crystal; symmetry; functional; result
Au8Ge2Bi; C2/m; r2SCAN; "Bader volume averaged over Au sites 21.0 Å3; Bader volume averaged over Ge sites 15.0 Å3; Bader volume averaged over Bi sites 23.7 Å3"
MnFe6Al3; P21/m; r2SCAN; "Bader volume averaged over Mn sites 13.2 Å3; Bader volume averaged over Fe sites 14.1 Å3; Bader volume averaged over Al sites 9.2 Å3"